Simulation summary

Calculations on the reaction N-H* + SiMe3Cl → N-SiMe3* + HCl (SiMe3Cl = chlorotrimethylsilane) on NH2/NH-terminated amorphous Si3N4 (4.3 NH2/nm², 4.3 NH/nm²) (1.16 nm² surface unit cell) with r2SCAN+rVV10 (remark: its edge-sharing tetrahedra may be unusually reactive; one patch of a glass that a learned potential made; the slab has a lower form) yield a d(Si–N) of the new bond in the product of 1.72 Å.